At the ωB97M-V//r2SCAN+rVV10 level, the reaction Hf(NH2)* + Cl* + NH3(g) → Hf(NH2)2* + HCl(g) at a top Hf atom (originally bonded to 4 O and 3 Cl) on surface-chlorinated monoclinic HfO₂(-111) (Cl coverage: 9.2 atoms/nm²) (1.31 nm² surface cell) (remark: not checked against measurements; a state may be metastable; includes the strain of a crowded layer; may include a rearrangement of the surface) shows a reaction energy of the ligand's uptake of 0.12 eV.

At the r2SCAN level, a Zn atom (bonded to 4 O; 3.74 Å from the defect) at an O vacancy with one H 3.1 Å away (charge -1; as H on metal; the missing O was bonded to 3 Ga; the metals nearest to the vacant site are Ga at 1.6 Å, Ga at 2.3 Å, Ga at 2.6 Å, Ga at 3.0 Å and Zn at 3.2 Å) in amorphous multicomponent oxide with In, Ga and Zn cations in a mole ratio of 1:4:1 (remark: not checked against measurements; a learned potential made the glass; it may ionize in a larger cell; metals trap two of the electrons, and in HSE06 such forms are almost never as stable as charge +1; includes a lasting rearrangement of the glass; without the cell's charged background, about 0.2 eV higher per unit of positive charge; with the core hole its sign may differ) shows an initial-state zinc 1s core-electron binding energy minus its mean value in the film without defects of -0.28 eV and a Zn 1s binding energy shift in the initial-state approximation, relative to the same atom without the defect of -0.14 eV.

At the HSE06 on r2SCAN geometries level, an O atom (bonded to 1 In and 2 Ga at 1.82 to 2.30 Å) in amorphous InGaO_x (In/Ga = 1/2) (pristine, quenched model 3) (remark: such values missed their lab check; a learned potential made the glass) shows a ¹⁷O quadrupolar coupling constant C_Q of 2.64 MHz.

At the detailed balance with unit sticking on rev-vdW-DF2 level, Al(CH₃CH(CH₂)CH₃)3 adspecies on the (110) surface of Al/Ru-terminated RuAl (remark: this method missed its lab check on binding energies) shows a common logarithm of the desorption rate coefficient k_des in s⁻¹ at 200 °C of -8.9, a common logarithm of the desorption rate coefficient k_des in s⁻¹ at 300 °C of -3.8 and a common logarithm of the desorption rate coefficient k_des in s⁻¹ at 400 °C of -0.3.

At the LDA level, antipolar orthorhombic (Pbca) Hf0.5Zr0.5O2 with Y on 12.5% of the cation sites and compensating vacancies on 3.12% of the O sites (clamped to the polar phase's (001) plane at +2% biaxial strain, in its own lowest orientation, one quasi-random Hf14Zr14Y4O62 cell) (remark: not checked against measurements) shows a computed VBM–CBM gap (counting any defect levels) of 3.74 eV.

According to rev-vdW-DF2, a single H atom adsorbed on the bare (-111) surface of monoclinic ZrO₂ (remark: the same calculation in r2SCAN+rVV10 missed its lab check on barriers; it may desorb before it hops) has an Ea for hopping along the fast-diffusion direction of 1.687 eV.

According to HSE06 on r2SCAN geometries, an O atom (bonded to 2 Ga and 1 Zn; 2.38 Å from the defect) at interstitial H (charge -1; as H on metal; nearest metals Ga at 1.6 Å, Ga at 1.6 Å, Ga at 2.9 Å, Ga at 3.0 Å and Ga at 3.3 Å) in amorphous Ga-Zn oxide (Ga:Zn = 5:1) (remark: such values missed their lab check; a learned potential made the glass; usually not the lowest form at this charge) has a ¹⁷O quadrupolar coupling constant C_Q of 6.71 MHz.

According to optB88-vdW on rev-vdW-DF2 geometries, an ordered monolayer of the aminosilane C10H12F5NSi (O-H* + R-SiMe2(NMe2) → O-SiMe2R* + HNMe2, R = pentafluorophenyl) on α-quartz SiO2(0001) with 9.7 geminal silanols per nm² (remark: not checked against measurements; a small difference, which magnifies errors) has an incremental reaction energy per added molecule (1.95 → 2.44 nm⁻², negative if exothermic) of 0.0 eV.

At the HSE06 level, polar orthorhombic (Pca21) HfO2 with Sc on 3.12% of the cation sites and P on 3.12% of the cation sites (stress-free, one quasi-random Hf30ScPO64 cell, single domain, axis 1 the long one and 3 along the polarization as counted from fluorite) (remark: not checked against measurements) shows a piezoelectric charge constant d33 of -1.2 pm/V, a piezoelectric charge constant d31 of -5.6 pm/V, a piezoelectric charge constant d32 of -1.9 pm/V, a piezoelectric charge constant d15 of -4.4 pm/V, a piezoelectric charge constant d24 of 5.5 pm/V and a thin-film piezoelectric coefficient d33,f along c, substrate-clamped of -3.26 pm/V.

According to r2SCAN-D4//ωB97X-D3(BJ), the gas-phase ion-pair formation e⁻ + CoCp(CO)(SMe2) → CoCp(CO)⁻ + Me2S⁺ + e⁻ (remark: not checked against measurements; the double hybrid and the other functionals disagree; a ground state's spin is unsure) has a thermodynamic threshold (T = 0 K) of 8.44 eV.

According to LAK on r2SCAN geometries, an O atom (bonded to 1 In, 1 Ga and 2 Zn; to 1 In, 1 Ga and 1 Zn without the defect; 2.58 Å from the defect) at interstitial H (charge -1; as a hydroxyl; nearest metals Zn at 2.4 Å, Ga at 2.5 Å, Ga at 2.5 Å, Ga at 2.6 Å and Zn at 3.3 Å) in amorphous multicomponent oxide with In, Ga and Zn cations in a mole ratio of 2:1:3 (remark: such values missed their lab check; a learned potential made the glass; metals trap two of the electrons, and in HSE06 such forms are almost never as stable as charge +1; includes a lasting rearrangement of the glass) has a ¹⁷O quadrupolar coupling constant C_Q of 4.49 MHz.

According to PBEsol ΔSCF on HSE06 geometries, an O atom (bonded to 2 Si at 1.65 Å with an angle of 134°; 1.5 Å from the defect's centre; 0.9 Å into the amorphous SiO2 from the interface at the Si face (0001) of 4H-SiC) at an O vacancy with added H (charge 0; spin moment 1 μB; 1.6 Å into the amorphous SiO2 from the interface at the Si face (0001) of 4H-SiC) in a stack of nitrided SiO2 on the polar faces of 4H-SiC (remark: atoms' shifts narrowly missed their lab check; one small model of the interface; a lower structure may be missing) has an O 1s ΔBE (initial-state part, ref. mean BE inside a-SiO₂ without the defect) of 0.13 eV and a final-state relaxation component of the oxygen 1s photoemission shift from the average line inside the amorphous SiO₂ before the defect is introduced of -0.87 eV.

At the ωB97X-D3(BJ) level, gaseous Ir(SiH2Cl)Cl2(CO)3 shows a μ of 5.21 D.

According to harmonic transition-state theory on optB88-vdW//rev-vdW-DF2, the reaction HCOOH* → CHOH* + O* on Ir(111) precovered with 1.9 (Cp) per nm² (1.61 nm² cell) (remark: the same calculation in rev-vdW-DF2 missed its lab check on clean surfaces' barriers; the layer has a lower arrangement that the search missed; any barrier to entering the layer is left out) has a log10 of the reactive uptake coefficient at 300 °C, excluding site blocking by the layer of -6.0.

At the r2SCAN molecular dynamics level, one impact of a neutral 50 eV Ar atom on Si(100)-(2×1), with one H on each dimer atom (incident at 75° from the normal, on a line that passes 1.61 Å from H 1.4 Å above the top and 0.75 Å from H 1.4 Å above the top, slab at 0 K, depths below the host's highest atom, negative above it) (remark: one trajectory, not a mean) shows a slab kinetic energy at 25.9 fs of 0.00 eV, a slab kinetic energy at 30.1 fs of 0.00 eV, a slab kinetic energy at 64.7 fs of 3.24 eV, a slab kinetic energy at 91.2 fs of 4.58 eV, a slab kinetic energy at 96.9 fs of 5.48 eV and a slab kinetic energy at 137.1 fs of 3.45 eV.

According to r2SCAN on HSE06 geometries, the Al-Zn pair (Al_Ga–Zn_Ga) in gallium nitride (charge 0, spin 1/2, about C1 symmetry, nucleus: Al with 4 N at 1.86 to 1.91 Å, part of the defect, 3.83 Å from the atom with the most spin) has a ²⁷Al quadrupolar coupling constant of -2.65 MHz and a Voronoi spin population of the atom of 0.000 electrons.

According to rev-vdW-DF2 on r2SCAN+rVV10 geometries, the reaction Si-O + NH3 → Si-NH2 + H-O of one molecule with one Si-O bond in Hf₂Si₂O₅N₂ in non-crystalline form (for the bond with the lowest-energy transition state found) (remark: barely checked against measurements; a learned potential made the glass; probably about 0.2 eV too low, to judge by coupled cluster on molecules; the search is unsure in glasses with a metal; includes the molecule's move from another atom, where it may react more easily) has a barrier height from the molecule's lowest-energy configuration adjacent to the bond of 1.77 eV.

At the r2SCAN level, an In atom (neighbours O at 2.02, 2.10, 2.18 and 2.49 Å; H at 1.70 Å; nearest metal In at 3.19 Å; 1.7 Å from the defect) at an O vacancy with one H 2.3 Å away (charge -1; as H on metal; the missing O was bonded to 3 In and 1 Ga; the metals nearest to the vacant site are Ga at 1.8 Å, In at 2.1 Å, In at 2.3 Å, In at 2.7 Å and Zn at 3.0 Å) in amorphous multicomponent oxide with In, Ga and Zn cations in a mole ratio of 3:1:2 (remark: such values missed their lab check, which had only other elements; a learned potential made the glass; the structure isn't a minimum in HSE06; it may ionize in a larger cell; metals trap two of the electrons, and in HSE06 such forms are almost never as stable as charge +1; the sign means little, as η is near 1) shows a ¹¹⁵In quadrupolar coupling constant C_Q of -353 MHz and an electric field gradient asymmetry parameter of 0.95.

At the HISS level, a near-interface Se vacancy with one extra H atom in the a-HfO₂/1L WSe₂ stack (distance to interface 1 = 1.6 Å, in 1L-WSe₂) (remark: one site in one model; one charge is only metastable; includes a wider rearrangement of the stack; its depth differs with its charge; the same calculation in HSE06 missed its lab check) shows an Et − EV (-2/-3, ML WSe₂) of 2.05 eV.

According to PBE0-D3(BJ)//ωB97X-D3(BJ), gaseous Te(NH2)(NEt2) (name: amido(diethylamido)tellurium) (remark: not checked against measurements; the ion is at best metastable) has an adiabatic ionization potential of 6.88 eV.

At the r2SCAN+rVV10 level, the reaction Ga-O + HF → Ga-F + H-O of one molecule with one Ga-O bond in amorphous Ga2O3 (lowest found in a search over such bonds) (remark: this method missed its lab check on reaction energies; a learned potential made the glass; the search is unsure in glasses with a metal; the attacked bond doesn't fully break) shows a ΔEr with respect to the isolated gas molecule and the empty glass host (exothermic if < 0) of -1.88 eV.

At the r2SCAN level, MgZnO₂:Mo (Pmc2₁, No. 26) with Mo substituting for 3.12% of the Mg (6.6×10²⁰ cm⁻³) (ordered alloy, periodic array of neutral dopants, at the undoped r2SCAN lattice, site symmetry 1, no spin-orbit coupling) (remark: not checked against measurements; another form is close in energy, and other methods may prefer it) shows a computed first moment of the majority-spin Mo d-derived in-gap band, measured from the VBM of 1.67 eV, a computed bottom of the majority-spin Mo d level in the gap, above the valence band edge of 1.56 eV, a computed top of the majority-spin Mo d impurity band in the band gap, measured from the valence band maximum of 1.79 eV, an occupancy of the majority-spin in-gap Mo d level of 100 % and a molybdenum share of the majority-spin Mo d band in the band gap of 76 %.

At the HSE06+rVV10 on r2SCAN+rVV10 geometries level, single Nb atom on freestanding 1T-TiS₂ monolayer with two S vacancies at nearest sites on opposite faces (remark: the same calculation in r2SCAN+rVV10 missed its lab check; includes a lasting relaxation of the sheet; the empty opening is metastable) shows an Eb at the lowest-energy site, relative to the free atom (positive = bound) of 5.80 eV, a saddle-point energy for passing through, measured from the free-atom limit of -4.82 eV, a lowest-energy-site energy with respect to an adatom on the pristine monolayer of -0.39 eV and a transition-state energy of through-layer migration, adatom on the pristine layer as reference of 0.60 eV.

According to HSE06-D3(BJ) on r2SCAN+rVV10 geometries, an antiparallel bilayer of GaSe-type AlSe on SnS2 midway between AbC AccA and AbC BaaB stacking (site letters run upward, cations lowercase and anions uppercase, layers constrained to equal in-plane lattice constants) (remark: not checked against measurements) has an electrostatic potential of the top vacuum region relative to the bottom one of 38.8 mV.

According to HSE06 on r2SCAN geometries, an O atom (bonded to 2 In and 1 Zn at 1.93 to 2.11 Å) in amorphous InZnO_x (In/Zn = 5/1) (pristine, quenched model 3) (remark: such values missed their lab check; a learned potential made the glass) has a ¹⁷O quadrupolar coupling constant C_Q of 3.90 MHz.

At the PBEsol level, an individual O atom on the (100) surface of Pd (remark: not checked against measurements) shows an adsorption energy relative to the free atom (negative = bound) of -4.823 eV.

At the ωB97M-V//r2SCAN+rVV10 level, the reaction Mn* + 2 Cl* + 2 H(Me2amd)(g) → Mn vacancy + Mn(Me2amd)2(g) + 2 HCl(g) (Me2amd = N,N'-dimethylacetamidinate) at a top Mn atom (originally bonded to 5 Cl) on (10-14)-oriented MnCl₂ surface (1.58 nm² surface cell) (remark: r2SCAN+rVV10 missed its lab check on which materials etch) shows an overall reaction energy per atom removed of 4.13 eV.

At the r2SCAN level, V_O–N complex near the a-La₂O₃/a-HfO₂ interface (0.5 Å deep in a-HfO₂, measured from interface 1) (remark: one site in one model; a metastable level in HSE06; includes a wider rearrangement of the stack; the same calculation in HSE06 missed its lab check) shows a (+3/+2) charge transition level above the VBM of amorphous La₂O₃ of 1.53 eV, a (+2/+1) charge transition level above the VBM of amorphous La₂O₃ of 0.55 eV and a (+1/0) charge transition level above the VBM of amorphous La₂O₃ of 1.30 eV.

At the r2SCAN level, interstitial Rh in Ti2AlC (P63/mmc) shows a local magnetic moment on Rh of 0 μB, an Ω_rel of 9.5 Å^3, a shortest Rh-Al interatomic distance of 2.31 Å and a shortest Rh-Ti interatomic distance of 2.60 Å.

According to rev-vdW-DF2 with HSE06 band edges, Al-site B (B_Al) in Al₂SbAs (P-4m2, no. 115) (ordered alloy, chemical potentials referenced to the elemental phases) (remark: not checked against measurements) has an energy of defect formation with the Fermi level at the gap centre of 1.83 eV and a favoured charge state with the Fermi energy at the middle of the band gap of 0.00 e.

According to TASK on r2SCAN+rVV10 geometries, substitutionally doped 2H-MoS₂ (P63/mmc, Se on S, site fraction 6.25%, N_Se = 2.3×10²¹ cm⁻³) (bulk layered compound, periodic impurities in the neutral charge state, lattice vectors from r2SCAN+rVV10 before doping, SOC off) (remark: the same calculation in HSE06 missed its lab check; other states lie between the host-like edges; the band edge that is followed isn't the host's outermost in this method) has a computed doping-induced change in the separation of the host-like conduction and valence band edges of -0.027 eV.

According to PBEsol on HSE06 geometries, Ta on Hf's site in HfZrO4 (Pc) (polar orthorhombic phase, Hf and Zr in alternate (001) planes, charge -1, spin 1, about C1 symmetry) has a N↑ − N↓ summed over all Hf atoms of 0.10 electrons, a N↑ − N↓ summed over all O atoms of 0.55 electrons, a N↑ − N↓ summed over all Ta atoms of 1.03 electrons and a N↑ − N↓ summed over all Zr atoms of 0.33 electrons.